DFT results

amorphous ternary oxide containing gallium and zinc in a mole ratio of 1 to 1, O atom (bonded to 1 Ga and 3 Zn; 3.26 Å from the defect) at interstitial H (charge -1; as H on metal; nearest metals Zn at 1.7 Å, Zn at 1.7 Å, Ga at 2.6 Å, Ga at 3.0 Å and Zn at 3.4 Å) by r2SCAN meta-GGA (remark: such values missed their lab check; a learned potential made the glass; the structure isn't a minimum in HSE06; usually not the lowest form at this charge; the sign means little, as η is near 1) -> C_Q(¹⁷O) 3.03 MHz, EFG tensor asymmetry 0.91
amorphous In-Ga-Zn oxide (In:Ga:Zn = 5:1:6), O atom (bonded to 1 In and 2 Zn; 2.74 Å from the defect) at an O vacancy holding one H (charge -1; as H on metal; the missing O was bonded to 4 In; nearest metals In at 1.5 Å, In at 2.1 Å, In at 2.2 Å, In at 2.5 Å and Zn at 3.7 Å) by r2SCAN meta-GGA (remark: such values missed their lab check; a learned potential made the glass; it may ionize in a larger cell; metals trap two of the electrons, and in HSE06 such forms are almost never as stable as charge +1) -> C_Q(¹⁷O) -6.17 MHz, EFG tensor asymmetry 0.64
amorphous phase of In-Ga-Zn-O with 3:2:1 cation stoichiometry, O atom (bonded to 4 In; 3.77 Å from the defect) at interstitial H (charge +1; as a hydroxyl; nearest metals Ga at 2.2 Å, Ga at 2.4 Å, Zn at 2.5 Å, In at 3.0 Å and In at 3.0 Å) by r2SCAN meta-GGA (remark: such values missed their lab check; a learned potential made the glass; the sign means little, as η is near 1) -> C_Q(¹⁷O) 2.43 MHz, EFG tensor asymmetry 0.94
amorphous In-Ga-Zn oxide (In:Ga:Zn = 1:3:2), O atom (bonded to 2 Ga and 1 Zn; 3.09 Å from the defect) at an O vacancy with one H 3.9 Å away (charge -1; as H on metal; the missing O was bonded to 1 Ga and 3 Zn; the metals nearest to the vacant site are Ga at 1.6 Å, Zn at 1.6 Å, Ga at 2.0 Å, Ga at 3.2 Å and Ga at 3.3 Å) by HSE06 on r2SCAN geometries (remark: such values missed their lab check; a learned potential made the glass; it may ionize in a larger cell; metals trap two of the electrons, and in HSE06 such forms are almost never as stable as charge +1) -> C_Q(¹⁷O) 4.21 MHz
amorphous ternary oxide containing indium and zinc in a mole ratio of 1 to 2, O atom (bonded to 2 In and 2 Zn at 1.97 to 2.28 Å), melt-quench model no. 3, without defects by HSE06 on r2SCAN geometries (remark: such values missed their lab check; a learned potential made the glass) -> C_Q(¹⁷O) 2.75 MHz
amorphous ternary oxide containing gallium and zinc in a mole ratio of 2 to 1, O atom (of a hydroxyl; neighbours Ga at 1.88 Å (which has 4 O), Ga at 1.93 Å (5 O); H at 0.973 Å; 0.97 Å from the defect) at interstitial H (charge +1; as a hydroxyl; nearest metals Ga at 2.5 Å, Ga at 2.6 Å, Ga at 2.7 Å, Zn at 2.9 Å and Ga at 2.9 Å) by HSE06 on r2SCAN geometries (remark: such values missed their lab check; a learned potential made the glass; includes a lasting rearrangement of the glass; the sign means little, as η is near 1) -> C_Q(¹⁷O) 7.53 MHz, EFG tensor asymmetry 0.80
amorphous ternary oxide containing gallium and zinc in a mole ratio of 5 to 1, O atom (bonded to 1 Ga and 2 Zn; 3.35 Å from the defect) at interstitial H (charge +1; as a hydroxyl; nearest metals Ga at 2.3 Å, Ga at 2.5 Å, Zn at 2.6 Å, Ga at 2.6 Å and Zn at 3.1 Å) by HSE06 on r2SCAN geometries (remark: such values missed their lab check; a learned potential made the glass) -> C_Q(¹⁷O) 3.42 MHz
amorphous ternary oxide containing indium and gallium in a mole ratio of 2 to 1, O atom (bonded to 3 In and 1 Ga; 2.69 Å from the defect) at an O vacancy holding two H (charge +2; as one H on metal and a hydroxyl; the missing O was bonded to 1 In and 2 Ga; nearest metals Ga at 1.8 Å, Ga at 2.0 Å, In at 2.6 Å, In at 3.3 Å and In at 3.3 Å) by LAK on r2SCAN geometries (remark: such values missed their lab check; a learned potential made the glass; includes a lasting rearrangement of the glass) -> C_Q(¹⁷O) -1.68 MHz